First-principles data

Compound & Case & Method & Remark & Result \\
\hline
interstitial O near the interface of amorphous HfO2 on amorphous SiO2 & 1.3 Å into the amorphous HfO2 from interface 1, bonded to 3 Hf at charge +1, bonded to 1 Hf + 1 Si at charge -2 & DFT-r2SCAN & one site in one model; a metastable level in HSE06; the glass itself may hold the carrier; includes a wider rearrangement of the stack; not converged with the cell's size; its depth differs with its charge; the same calculation in HSE06 missed its lab check & defect level (-1/-2) above E$_{V}$ of a-HfO$_{2}$ 0.37 eV \\
O-vacancy defect near the interface of an amorphous HfO$_{2}$ film on amorphous Al$_{2}$O$_{3}$ & within a-Al$_{2}$O$_{3}$, 3.0 Å beyond interface 1, first shell of 3 Al & DFT-HSE06 & one site in one model; a metastable level; the glass itself may hold the carrier; not converged with the cell's size; a lower structure may be missing; this method missed its lab check & defect level (+2/+1) above E$_{V}$ of a-HfO$_{2}$ 4.73 eV; energy from the +2/+1 transition level up to the amorphous HfO$_{2}$ CBM 0.82 eV; defect level (+2/+1) above E$_{V}$ of a-Al$_{2}$O$_{3}$ 4.77 eV; energy from the +2/+1 transition level up to the amorphous Al$_{2}$O$_{3}$ CBM 0.67 eV \\